Simulation summary

PCl3 (space group P63), at 0.5 GPa by PET-MAD-S 1.6+D3(BJ) (machine-learned potential) -> lowest optical phonon frequency at Γ (imaginary shown as negative) 53.56 1/cm
OsPt$_2$ (space group P-3m1, No. 164) by GGA-PBEsol -> lowest optical phonon frequency at Γ (imaginary shown as negative) 80.15 1/cm, phonon-limited basal-plane resistivity at 300 K 10.13 μΩ·cm, e-ph resistivity at 300 K (I ∥ c) 14.03 μΩ·cm, electron-phonon coupling constant λ 0.589, electronic mean free path at T = 300 K 5.449 nm
MgAgNiAl (space group F-43m, No. 216) by HSE -> lowest optical phonon frequency at Γ (imaginary shown as negative) 107.7 1/cm
Au$_2$HPS$_4$ (space group P1, No. 1), on the lattice of Ag2HPS4 by GGA-PBEsol -> lowest optical phonon frequency at Γ (imaginary shown as negative) 39.07 1/cm
Hg$_3$NI$_3$ (space group Pm, No. 6) by PET-OMat-S (machine-learned potential) -> lowest optical phonon frequency at Γ (imaginary shown as negative) 12.22 1/cm
MgLa$_2$TiO$_6$ (space group C2/m, No. 12), +1.2% uniaxial strain along [001] by r²SCAN -> lowest optical phonon frequency at Γ (imaginary shown as negative) 80.55 1/cm, ⟨ε$_∞$⟩ 4.856, directionally averaged long-wavelength refractive index 2.204
BaMgPH (space group P6$_3$mc, No. 186) by WC -> lowest optical phonon frequency at Γ (imaginary shown as negative) 69.13 1/cm
Ga$_2$AlBP$_4$ (space group P3m1, No. 156) by r²SCAN -> lowest optical phonon frequency at Γ (imaginary shown as negative) 73.96 1/cm, lattice thermal conductivity at 300 K, averaged over x, y and z 20.44 W m-1 K-1, κ$_L$ (⊥ c, 300 K) 21.26 W m-1 K-1, c-axis κ$_{lat}$ at 300 K 18.80 W m-1 K-1, isotropic average of the lattice thermal conductivity tensor at 300 K in the absence of isotopic disorder 20.96 W m-1 K-1
B20 PtAl, +0.8% biaxial strain in the (111) plane by EAM (force field) -> lowest optical phonon frequency at Γ (imaginary shown as negative) 45.20 1/cm
CdAlSbSe (space group R3m, No. 160), -1% biaxial strain in the (0001) plane by r²SCAN -> lowest optical phonon frequency at Γ (imaginary shown as negative) 44.15 1/cm
Ga$_5$SbAs$_4$ (space group I-4m2, No. 119) by GGA-PBEsol -> lowest optical phonon frequency at Γ (imaginary shown as negative) 48.21 1/cm
Sn$_5$S$_2$Se$_2$Te (space group R3m, No. 160) by r²SCAN -> lowest optical phonon frequency at Γ (imaginary shown as negative) 30.12 1/cm